Calculated properties

| Formula | Symmetry | Functional | Result |
|---|---|---|---|
| V3CrMn | Cmcm | r2SCAN | mean atoms-in-molecules (AIM) charge on V 0.42 e; mean atoms-in-molecules (AIM) charge on Cr -0.37 e; mean atoms-in-molecules (AIM) charge on Mn -0.89 e |
| C14H8Cl2N2O | P-1 | r2SCAN+rVV10 | mean atoms-in-molecules (AIM) charge on C 0.17 e; mean atoms-in-molecules (AIM) charge on H 0.08 e; mean atoms-in-molecules (AIM) charge on O -0.78 e; mean atoms-in-molecules (AIM) charge on N -0.90 e; mean atoms-in-molecules (AIM) charge on Cl -0.22 e |
| SrMnTa2N4 | Cmcm | r2SCAN | mean atoms-in-molecules (AIM) charge on Sr 1.45 e; mean atoms-in-molecules (AIM) charge on Mn 1.07 e; mean atoms-in-molecules (AIM) charge on Ta 2.20 e; mean atoms-in-molecules (AIM) charge on N -1.73 e |
| Al2TiCl8 | C2/c | r2SCAN+U+rVV10 | mean atoms-in-molecules (AIM) charge on Al 2.45 e; mean atoms-in-molecules (AIM) charge on Ti 1.55 e; mean atoms-in-molecules (AIM) charge on Cl -0.81 e |
| vanadium pentoxide | C2/m | r2SCAN+rVV10 | mean atoms-in-molecules (AIM) charge on V 2.32 e; mean atoms-in-molecules (AIM) charge on O -0.93 e |
| Hf3Pd | P4/mmm | r2SCAN | mean atoms-in-molecules (AIM) charge on Hf 0.50 e; mean atoms-in-molecules (AIM) charge on Pd -1.50 e |
| Mg14CoVO16 | P4/mmm | r2SCAN+U | mean atoms-in-molecules (AIM) charge on Mg 1.74 e; mean atoms-in-molecules (AIM) charge on Co 1.32 e; mean atoms-in-molecules (AIM) charge on V 1.45 e; mean atoms-in-molecules (AIM) charge on O -1.70 e |
| ScTi3Rh4 | P4/mmm | r2SCAN | mean atoms-in-molecules (AIM) charge on Sc 1.56 e; mean atoms-in-molecules (AIM) charge on Ti 1.45 e; mean atoms-in-molecules (AIM) charge on Rh -1.48 e |
| Th2PuSe3 | P-3m1 | r2SCAN+rVV10 | mean atoms-in-molecules (AIM) charge on Th 1.71 e; mean atoms-in-molecules (AIM) charge on Pu 1.34 e; mean atoms-in-molecules (AIM) charge on Se -1.59 e |
| Cs2NaAlBi2 | Ibam | r2SCAN+rVV10 | mean atoms-in-molecules (AIM) charge on Cs 0.67 e; mean atoms-in-molecules (AIM) charge on Na 0.78 e; mean atoms-in-molecules (AIM) charge on Al 1.29 e; mean atoms-in-molecules (AIM) charge on Bi -1.71 e |
| La2GeTaN5 | Cmc2_1 | r2SCAN | mean atoms-in-molecules (AIM) charge on La 1.94 e; mean atoms-in-molecules (AIM) charge on Ge 1.93 e; mean atoms-in-molecules (AIM) charge on Ta 2.50 e; mean atoms-in-molecules (AIM) charge on N -1.66 e |
| HfZr2Rh | P4/mmm | r2SCAN | mean atoms-in-molecules (AIM) charge on Hf -0.24 e; mean atoms-in-molecules (AIM) charge on Zr 0.96 e; mean atoms-in-molecules (AIM) charge on Rh -1.68 e |
| Ir2Ga2Si | P-3m1 | r2SCAN | mean atoms-in-molecules (AIM) charge on Ir -1.34 e; mean atoms-in-molecules (AIM) charge on Ga 0.73 e; mean atoms-in-molecules (AIM) charge on Si 1.22 e |
| CrSbTe4 | C2/m | r2SCAN+rVV10 | mean atoms-in-molecules (AIM) charge on Cr 0.97 e; mean atoms-in-molecules (AIM) charge on Sb 0.55 e; mean atoms-in-molecules (AIM) charge on Te -0.38 e |
| Y4GaAsS2 | P2/m | r2SCAN | mean atoms-in-molecules (AIM) charge on Y 1.75 e; mean atoms-in-molecules (AIM) charge on Ga -1.93 e; mean atoms-in-molecules (AIM) charge on As -1.91 e; mean atoms-in-molecules (AIM) charge on S -1.57 e |
| Sc2CuGe2 | P4/mbm | r2SCAN | mean atoms-in-molecules (AIM) charge on Sc 1.50 e; mean atoms-in-molecules (AIM) charge on Cu -0.49 e; mean atoms-in-molecules (AIM) charge on Ge -1.25 e |
| LaCu2InO4 | P-3m1 | r2SCAN | mean atoms-in-molecules (AIM) charge on La 2.09 e; mean atoms-in-molecules (AIM) charge on Cu 0.56 e; mean atoms-in-molecules (AIM) charge on In 1.91 e; mean atoms-in-molecules (AIM) charge on O -1.28 e |
| Y3Ir2PdAl3 | P-62m | r2SCAN | mean atoms-in-molecules (AIM) charge on Y 1.67 e; mean atoms-in-molecules (AIM) charge on Ir -2.83 e; mean atoms-in-molecules (AIM) charge on Pd -2.90 e; mean atoms-in-molecules (AIM) charge on Al 1.18 e |
| iron(III) metaphosphate | P-1 | r2SCAN+U | mean atoms-in-molecules (AIM) charge on Fe 2.08 e; mean atoms-in-molecules (AIM) charge on P 3.88 e; mean atoms-in-molecules (AIM) charge on O -1.52 e |
| TaNiIr2 | P4/mmm | r2SCAN | mean atoms-in-molecules (AIM) charge on Ta 1.70 e; mean atoms-in-molecules (AIM) charge on Ni 0.02 e; mean atoms-in-molecules (AIM) charge on Ir -0.86 e |
| Ni6Rh5Cu | Cmmm | r2SCAN | mean atoms-in-molecules (AIM) charge on Ni 0.16 e; mean atoms-in-molecules (AIM) charge on Rh -0.22 e; mean atoms-in-molecules (AIM) charge on Cu 0.10 e |
| AcPa9O20 | P-1 | r2SCAN | mean atoms-in-molecules (AIM) charge on Ac 2.25 e; mean atoms-in-molecules (AIM) charge on Pa 2.73 e; mean atoms-in-molecules (AIM) charge on O -1.34 e |
| Mg4Au2Ga5 | P2/m | r2SCAN | mean atoms-in-molecules (AIM) charge on Mg 1.59 e; mean atoms-in-molecules (AIM) charge on Au -1.54 e; mean atoms-in-molecules (AIM) charge on Ga -0.65 e |
| MnPt2Zn2 | Cmmm | r2SCAN | mean atoms-in-molecules (AIM) charge on Mn 0.93 e; mean atoms-in-molecules (AIM) charge on Pt -0.90 e; mean atoms-in-molecules (AIM) charge on Zn 0.43 e |